DFT results

[a learned potential] monoclinic SnAgNaS₃ (Cc, #9): height above the crystal of the lowest other structure that a search finds, as a learned potential, and not DFT, relaxes both = -42 meV per atom
[HSE06] monoclinic SrGeN₂ (P2₁/c, #14): theoretical band gap = 3.94 eV